DFT results

Crystal  Space group  Theory  Remark  Magnetic moment [μB/atom]
ThRuGa  P-62m  DFT (r2SCAN)  -  0.00
Te6O11Cl2  Cmcm  r²SCAN+rVV10  -  0.00
CsBrF  I4/mmm  rev-vdW-DF2  -  0.00
TmRh2P2  P-3m1  DFT (r2SCAN)  4f moments left out  0.00